Formula  Symmetry  System  Method  Remark  Substitution energy [eV]
lithium radium silver arsenide LiRaAgAs₂  I-4m2  Sb_As defect, 1 in 10  r2SCAN  -  0.19
Ga₂In₅P₃Sb₄  Cm  Si_In defect (site 3 of 5), 1 in 15  r2SCAN  doubtful  0.96
Ta2Ru3Pd3  Pmmm  Ni substituting for Pd (next to 2 Pd, 6 Ru and 4 Ta), 1 in 12  HSE06  -  0.37
titanium silicide TiSi  Cmmm  Nb_Ti defect, 1 in 16  PBEsol  -  0.43
intermetallic SrRhAuGa₂  Cmme  Pd_Rh defect, 1 in 6  PBEsol  doubtful  -0.16
lithium copper aluminum selenide LiCuAl₂Se₄  I-42m  Ge_Al defect, 1 in 8  PBEsol  -  2.03
tantalum nitride Ta₄N₅  I4/m  B_N defect (5-fold site), 1 in 20  r2SCAN+SOC  doubtful: it includes the strain energy of another functional's geometry  2.11
Cu3Au-type Ir₃Ta  -  In_Ir defect, 1 in 24  HSE06  doubtful: it includes the strain energy of another functional's geometry  2.11